First-principles data

Calculations on a sheet of monoclinic Zr2SSe2Te (Cm, no. 8) (1L) with TM (remark: doubtful) yield an E_vac − E_CBM of 5.08 eV.

Calculations on a tetragonal Ga5PAs2Sb2(100) slab (I-4m2, no. 119) (slab thickness = 6.2 Å) with HSE06 yield an E_vac − E_CBM of 4.59 eV.

Calculations on a monoclinic CaLi2I4(110) slab (C2/m, no. 12) (slab thickness = 13.0 Å) with LAK yield an E_vac − E_CBM of 2.42 eV.

With PBEsol, we obtain for the (100) surface of CsAlCl4 (Pnma) (5.8 Å film) an E_vac − E_CBM of 1.91 eV.

With WC, we obtain for a cubic KAt(110) slab (Fm-3m, no. 225) (slab thickness = 12.7 Å) an E_vac − E_CBM of 2.37 eV.

With HSE06, we obtain for a rhombohedral Mg2STe(11-20) slab (R3m, no. 160) (slab thickness = 8.5 Å) an E_vac − E_CBM of 2.99 eV.

With r2SCAN, we obtain for a neutral missing lead atom in a sheet of Pb2CaBr6 (27-site supercell) an E_vac − E_CBM of 6.63 eV.

Calculations on the (11-20) surface of KLaSSe (R3m) (8.6 Å film) with PBEsol yield an E_vac − E_CBM of 2.11 eV.

Calculations on a sheet of monoclinic Au3TlO6 (C2/m, no. 12) (1L) with MS-B86bl yield an E_vac − E_CBM of 4.39 eV.

Calculations on a rhombohedral Zn3Mg2Se4Te(11-20) slab (R3m, no. 160) (slab thickness = 8.2 Å) with HSEsol+SOC yield an E_vac − E_CBM of 3.46 eV.

With r2SCAN, we obtain for the (11-20) surface of InGa2AlP4 (P3m1) (9.8 Å film) an E_vac − E_CBM of 3.82 eV.

Calculations on a monoclinic Ga6PAs5(100) slab (C2, no. 5) (slab thickness = 6.0 Å) with PBEsol yield an E_vac − E_CBM of 4.89 eV.